Calculated properties

Within DFT-PBEsol, a (10-10) slab of MgAl2B6 in P6/mmm, No. 191 (d_slab = 18.2 Å) is found to have a N(E) within ~0.2 eV of EF of 0.143 states/eV per atom.

Within DFT (LDA), Mg2Ni3As in R-3m, No. 166 is found to have a N(E) within ~0.4 eV of EF of 0.504 states/eV per atom.

Within DFT-r2SCAN, the (10-10) surface of CaMgAl in P-62m (13.5 Å film) is found to have a specific surface energy of 0.95 J/m2.

Within DFT-HSE06, Ge_Al in MgSc2Ru4Al in P4/mmm, No. 123 (1/4 substitution) is found to have a N(E) within ~0.4 eV of EF of 0.670 states/eV per atom.

Within DFT-PBEsol, the (100) surface of LaSnSe in P4/nmm (16.7 Å film) is found to have a specific surface energy of 0.95 J/m2.

Within DFT-PBEsol, Ti substituting for Ta in Ta2Ir2Au in P4/mbm (12.5% Ti) is found to have a N(E) within ~0.4 eV of EF of 0.601 states/eV per atom.

Within DFT-PBEsol, Sr_i^0 in Sr2Pd4Sn3As in P-4m2, No. 115 (simulation box of 30 atoms) is found to have a N(E) within ~0.4 eV of EF of 0.483 states/eV per atom.

Y_Zr^0 in YZrMo4 in F-43m, No. 216 (simulation box of 24 atoms) was studied in DFT-r2SCAN, where its N(E) within ~0.4 eV of EF equals 0.911 states/eV per atom.

The (110) surface of ZrTi2Fe3 in P4/mmm (8.4 Å film) was studied in DFT (LDA) (remark: doubtful), where its WF equals 4.49 eV.

Within DFT (LDA), In_Cd in Pb2CdSn3S6 in P-1, No. 2 (1/4 substitution) (remark: doubtful: it includes the strain energy of another functional's geometry) is found to have a substitutional energy of 0.01 eV.

A (001) slab of marcasite-type ruthenium dinitride (d_slab = 5.3 Å) was studied in WC, where its specific surface energy equals 1.86 J/m2.

Cd_In in InAl5PAs5 in P3m1, No. 156 (1/4 substitution) was studied in DFT-PBEsol (remark: doubtful: the moment doesn't fit the electron count, so bands are partly filled on this k-mesh), where its M_tot per cell equals 0.556 Bohr magnetons and its highest spin magnetic moment among all atomic sites equals 0.082 Bohr magnetons.

Ag2Zn3Ga2 in C2/m, No. 12 was studied in DFT (LDA) (remark: doubtful: it includes the strain energy of another functional's geometry), where its ΔHf equals 0.02 eV/atom.

Within DFT-PBEsol, Mo_Hf in Sc4Hf3TaN8 in R-3m, No. 166 (1/6 substitution) is found to have a N(E) within ~0.4 eV of EF of 0.272 states/eV per atom.

Hf2VTe6 in P-1 was studied in r²SCAN+rVV10, where its N(E) within ~0.4 eV of EF equals 0.670 states/eV per atom, its spin polarization near EF equals 4.96 % and its highest spin magnetic moment among all atomic sites equals 0.062 Bohr magnetons.

A (010) slab of MgSc6Cu5 in Cmmm, No. 65 (d_slab = 20.8 Å) was studied in MACE-MPA-0 (machine-learned potential), where its specific surface energy equals 1.16 J/m2.

Within DFT-HSE06, a (100) slab of Mg2ScZn in I4/mmm, No. 139 (d_slab = 6.8 Å) is found to have a WF of 3.68 eV.

Within DFT-r2SCAN, Sr2ZnGa2 in C2/m, No. 12 is found to have a calculated bandgap of 0.00 eV.

Within DFT-PBEsol, Ti_Y in YCu2Zn3 in P6/mmm, No. 191 (1/6 substitution) is found to have a cell length a of 5.034 Å, a c-axis lattice parameter of 4.119 Å, an average of the 18 shortest interatomic distances from the doping site of 3.081 Å and a change in cell volume per atom of -1.713 %.

Within PET-MAD-S 1.6 (machine-learned potential), In_Cd (next to 1 S and 3 Te) in ordered Cd0.25Zn0.75S0.75Te0.25 in P3m1, No. 156 (1/6 substitution) is found to have a substitutional energy of 0.51 eV.

A (110) slab of CaLaNiCu in Amm2, No. 38 (d_slab = 8.5 Å) was studied in DFT (LDA) (remark: doubtful: it includes the strain energy of another functional's geometry), where its specific surface energy equals 0.94 J/m2.

Sc6SnPbS in P3m1, No. 156 was studied in AM05, where its calculated bandgap equals 0.00 eV.

Ta_Cr in FrCrN2 in Fd-3m, No. 227 (1/8 substitution) was studied in rMS-RPBEl (remark: doubtful: it includes the strain energy of another functional's geometry), where its substitutional energy equals -1.68 eV.

Within DFT (LDA), Ge_Ni^0 (next to 2 Ge, 4 Ni and 4 Si) in Ni3GeSi2 in P21/m, No. 11 (simulation box of 24 atoms) is found to have a N(E) within ~0.4 eV of EF of 0.373 states/eV per atom.

Within DFT-PBEsol, Ba_Cs in CsK2Au3Sb2 in R-3m, No. 166 (1/4 substitution) (remark: doubtful) is found to have a substitutional energy of -0.27 eV.

A (11-20) slab of TaNiGa in P-6m2, No. 187 (d_slab = 10.3 Å) was studied in DFT-r2SCAN, where its N(E) within ~0.2 eV of EF equals 0.773 states/eV per atom.

HgC4N2H4Br2 in C2/m, No. 12 was studied in HSE06+D3(BJ), where its calculated largest spacing between adjacent energy levels near the Fermi level equals 3.171 eV and its calculated energy separation between the highest filled and lowest empty states equals 3.171 eV.

Within DFT (LDA), a (101) slab of rubidium hexaiodopalladate(IV) (Rb2PdI6) in I4/m, No. 87 (d_slab = 6.3 Å) is found to have a calculated minimum direct band gap of 0.465 eV.

HfNbCSn in P-3m1 was studied in MACE-MPA-0 (machine-learned potential), where its Hill shear modulus equals 92.43 GPa, its VRH Young's modulus equals 235.1 GPa, its elastic constant C11 equals 301.5 GPa, its elastic constant C12 equals 124.7 GPa, its elastic constant C13 equals 104.0 GPa and its elastic constant C33 equals 278.2 GPa.

Ge_O (site 1 of 4) in grossite (monocalcium dialuminate) (1/28 substitution) was studied in DFT (LDA) (remark: doubtful: it includes the strain energy of another functional's geometry), where its substitutional energy equals 9.45 eV.

Within DFT-PBEsol, the (010) surface of Al4CO4 in Cmc21 (8.6 Å film) is found to have an E_vac − E_VBM of 5.56 eV.

Zn_i^0 in HgZn5Te6 in P3m1, No. 156 (supercell size: 36 atoms, reference: pure elements) was studied in DFT-r2SCAN (remark: doubtful: a label or description may not fit the structure that was computed), where its defect formation energy equals 1.00 eV.